{"compound": "4H-silicon carbide", "space_group": "P6_3mc", "system": "B–Al defect pair (BSi–AlSi), 4H polytype, charge -1, Cs symmetry, local vibrational mode: the highest of 3", "method": "DFT-r2SCAN", "remark": "may lie within the host's longitudinal optical band", "harmonic vibrational frequency shift on substituting ¹⁰B for the defect's ¹¹B [cm^-1]": 20.0}
{"compound": "low quartz (silica)", "system": "H–C defect pair (H_i–C_O), charge 0, C1 symmetry, local vibrational mode: the highest of 2, mainly a stretch of C-H", "method": "DFT-r2SCAN", "H→D isotope shift of the defect's harmonic vibrational frequency [cm^-1]": -847.9, "harmonic isotopic frequency ratio ω_H/ω_D (D substituted for the H atom of the defect)": 1.363, "¹²C→¹³C isotope shift of the harmonic frequency for the defect's C atom [cm^-1]": -9.0}
{"compound": "diamond cubic silicon", "system": "N–Sn defect pair (N_i–Sn_Si), charge -1, Cs symmetry, local vibrational mode: the 2nd highest of 3", "method": "DFT-r2SCAN", "harmonic ¹⁴N → ¹⁵N isotope shift for the defect N atom [cm^-1]": -19.1, "harmonic frequency shift on substituting ³⁰Si for ²⁸Si at a neighboring site 1.75 Å from the defect N atom [cm^-1]": -4.5}
{"compound": "alpha-Al2O3", "space_group": "R-3c", "system": "vacancy of O next to interstitial H, charge +1, C2 symmetry, local vibrational mode: the highest of 3", "method": "DFT-r2SCAN", "remark": "the H fills the vacancy", "H→D isotope shift of the defect's harmonic vibrational frequency [cm^-1]": -335.2, "harmonic isotopic frequency ratio ω_H/ω_D (D substituted for the H atom of the defect)": 1.361}
{"compound": "wurtzite ZnO", "space_group": "P63mc", "system": "Cu on Zn's site next to interstitial H, charge 0, Cs symmetry, local vibrational mode: the highest of 4, mainly a stretch of O-H", "method": "DFT-r2SCAN", "H→D isotope shift of the defect's harmonic vibrational frequency [cm^-1]": -894.6, "harmonic isotopic frequency ratio ω_H/ω_D (D substituted for the H atom of the defect)": 1.374, "¹⁶O → ¹⁸O isotope shift of the harmonic frequency for an O atom 0.99 Å from the defect H atom [cm^-1]": -10.7}
{"compound": "HZO (HfZrO4)", "space_group": "Pc", "system": "H–Y defect pair (H_i–Y_Hf), polar orthorhombic phase, Hf and Zr in alternate (001) planes, charge 0, C1 symmetry, local vibrational mode: the 2nd highest of 2, a bend or wag of H across its bond to O", "method": "DFT-r2SCAN", "¹⁶O → ¹⁸O isotope shift of the harmonic frequency for an O atom 0.97 Å from the defect H atom [cm^-1]": -2.1}
{"compound": "m-zirconia", "system": "interstitial N (N_i), charge +3, C1 symmetry, local vibrational mode: the 2nd highest of 3, mainly a stretch of O-N", "method": "DFT-r2SCAN", "remark": "its lab check passed, but had no case like this", "harmonic ¹⁴N → ¹⁵N isotope shift for the defect N atom [cm^-1]": -25.6, "¹⁶O → ¹⁸O isotope shift of the harmonic frequency for an O atom 1.28 Å from the defect N atom [cm^-1]": -21.7}
{"compound": "wurtzite GaN", "space_group": "P63mc", "system": "interstitial O, charge 0, Cs symmetry, local vibrational mode: the highest of 3, mainly a stretch of N-O", "method": "DFT-r2SCAN", "harmonic ¹⁶O → ¹⁸O isotope shift for the defect O atom [cm^-1]": -32.4, "Δω_harm (¹⁴N → ¹⁵N at an N site 1.46 Å from the defect O) [cm^-1]": -14.2}
{"compound": "beta-silicon nitride", "space_group": "P6_3/m", "system": "O–vacancy defect pair (O_i–V_Si), charge +3, C1 symmetry, local vibrational mode: the only one, mostly of atoms other than the defect's O", "method": "DFT-r2SCAN", "Δω_harm (¹⁴N → ¹⁵N at an N site 1.39 Å from the defect O) [cm^-1]": -22.5}
{"compound": "monoclinic hafnium oxide", "system": "O–Sn defect pair (O_i–Sn_Hf), charge 0, at a 3-fold site of O, C1 symmetry, local vibrational mode: the only one, mainly a stretch of O-O", "method": "DFT-r2SCAN", "remark": "its lab check passed, but had no case like this", "harmonic ¹⁶O → ¹⁸O isotope shift for the defect O atom [cm^-1]": -25.7, "harmonic ¹⁶O → ¹⁸O isotope shift for an O atom 1.48 Å from the defect O atom [cm^-1]": -24.8}
{"compound": "IGZO (InGaZnO4)", "space_group": "P2/m", "system": "vacancy–Si defect pair (VO–SiGa), Ga and Zn ordered in rows, charge +1, C1 but nearly Cs symmetry, local vibrational mode: the 2nd highest of 4, mainly a stretch of O-Si", "method": "DFT-r2SCAN", "remark": "its lab check passed, but had no case like this", "²⁸Si→³⁰Si isotope shift of the harmonic frequency for the defect's Si atom [cm^-1]": -9.4, "¹⁶O → ¹⁸O isotope shift of the harmonic frequency for an O atom 1.64 Å from the defect Si atom [cm^-1]": -26.3}
{"compound": "monoclinic gallium oxide", "system": "interstitial H (H_i), charge +1, Cs symmetry, local vibrational mode: the 3rd highest of 3, a bend or wag of H across its bond to O", "method": "DFT-r2SCAN", "H→D isotope shift of the defect's harmonic vibrational frequency [cm^-1]": -380.2, "harmonic isotopic frequency ratio ω_H/ω_D (D substituted for the H atom of the defect)": 1.385, "¹⁶O → ¹⁸O isotope shift of the harmonic frequency for an O atom 1.06 Å from the defect H atom [cm^-1]": -1.8}